With r2SCAN meta-GGA, we obtain for the Mg-Pd-Sn compound Mg2Pd4Sn3 in C2/m, monoclinic a plasma frequency of 5.40 eV, a rms Fermi velocity of 7.89 ×10⁵ m/s, a resistivity times mean free path of 13.8 ×10⁻¹⁶ Ω m², a lowest plasma frequency of 5.37 eV, a highest plasma frequency of 5.44 eV and a resistivity times mean free path along best axis of 13.5 ×10⁻¹⁶ Ω m².

With r2SCAN meta-GGA, we obtain for the vanadium chromium silicide V2Cr3Si3 in Ibam, orthorhombic a plasma frequency of 1.42 eV, a rms Fermi velocity of 1.29 ×10⁵ m/s, a resistivity times mean free path of 34.5 ×10⁻¹⁶ Ω m², a lowest plasma frequency of 1.35 eV, a highest plasma frequency of 1.51 eV and a resistivity times mean free path along best axis of 33.3 ×10⁻¹⁶ Ω m².

Calculations on TaV6Mo2 in C2/m with r2SCAN meta-GGA yield a plasma frequency of 5.05 eV, a rms Fermi velocity of 3.44 ×10⁵ m/s, a resistivity times mean free path of 7.22 ×10⁻¹⁶ Ω m², a lowest plasma frequency of 4.06 eV, a highest plasma frequency of 6.38 eV and a resistivity times mean free path along best axis of 4.54 ×10⁻¹⁶ Ω m².

Calculations on the europium lead nitride Eu3PbN in Pm-3m, cubic with r2SCAN+rVV10 yield a plasma frequency of 1.92 eV, a rms Fermi velocity of 1.39 ×10⁵ m/s, a resistivity times mean free path of 24.4 ×10⁻¹⁶ Ω m² and a spin polarisation of current of 17 %.

Calculations on the zirconium rhodium phosphide Zr2Rh12P7 in P-3, trigonal with r2SCAN meta-GGA yield a plasma frequency of 2.05 eV, a rms Fermi velocity of 1.79 ×10⁵ m/s, a resistivity times mean free path of 24.5 ×10⁻¹⁶ Ω m², a lowest plasma frequency of 1.63 eV, a highest plasma frequency of 2.69 eV and a resistivity times mean free path along best axis of 14.3 ×10⁻¹⁶ Ω m².

Calculations on Y3Mg3Ag2Au in P-62m with r2SCAN meta-GGA yield a plasma frequency of 3.77 eV, a rms Fermi velocity of 4.00 ×10⁵ m/s, a resistivity times mean free path of 15.3 ×10⁻¹⁶ Ω m², a lowest plasma frequency of 3.03 eV, a highest plasma frequency of 4.92 eV and a resistivity times mean free path along best axis of 8.70 ×10⁻¹⁶ Ω m².

With r2SCAN meta-GGA, we obtain for the yttrium manganese cobalt germanide YMnCoGe2 in I-4m2, tetragonal a plasma frequency of 0.54 eV, a rms Fermi velocity of 1.59 ×10⁵ m/s, a resistivity times mean free path of 304 ×10⁻¹⁶ Ω m², a lowest plasma frequency of 0.46 eV, a highest plasma frequency of 0.69 eV and a resistivity times mean free path along best axis of 230 ×10⁻¹⁶ Ω m².

With r2SCAN meta-GGA, we obtain for Ti3Pd2Zn2 in R-3m a plasma frequency of 2.31 eV, a rms Fermi velocity of 2.29 ×10⁵ m/s, a resistivity times mean free path of 23.7 ×10⁻¹⁶ Ω m², a lowest plasma frequency of 2.18 eV, a highest plasma frequency of 2.55 eV and a resistivity times mean free path along best axis of 22.6 ×10⁻¹⁶ Ω m².

With r2SCAN meta-GGA, we obtain for the Fe-Ru-Ga compound Fe2RuGa in F-43m, cubic a plasma frequency of 4.67 eV, a rms Fermi velocity of 4.38 ×10⁵ m/s, a resistivity times mean free path of 11.4 ×10⁻¹⁶ Ω m² and a spin polarisation of current of 36 %.

With r2SCAN meta-GGA, we obtain for the Rh-Hf-Sn compound Rh2HfSn in I4/mmm, tetragonal a plasma frequency of 2.84 eV, a rms Fermi velocity of 4.19 ×10⁵ m/s, a resistivity times mean free path of 28.0 ×10⁻¹⁶ Ω m², a lowest plasma frequency of 2.03 eV, a highest plasma frequency of 3.99 eV and a resistivity times mean free path along best axis of 16.8 ×10⁻¹⁶ Ω m².

Calculations on the zirconium palladium telluride ZrPd6Te in P4/mmm, tetragonal with r2SCAN meta-GGA yield a plasma frequency of 3.66 eV, a rms Fermi velocity of 4.00 ×10⁵ m/s, a resistivity times mean free path of 16.4 ×10⁻¹⁶ Ω m², a lowest plasma frequency of 3.28 eV, a highest plasma frequency of 3.84 eV and a resistivity times mean free path along best axis of 15.1 ×10⁻¹⁶ Ω m².

Calculations on the nickel rhodium telluride NiRhTe4 in C2/m, monoclinic with r2SCAN+rVV10 yield a plasma frequency of 4.17 eV, a rms Fermi velocity of 6.71 ×10⁵ m/s, a resistivity times mean free path of 20.5 ×10⁻¹⁶ Ω m², a lowest plasma frequency of 3.31 eV, a highest plasma frequency of 4.61 eV and a resistivity times mean free path along best axis of 17.3 ×10⁻¹⁶ Ω m².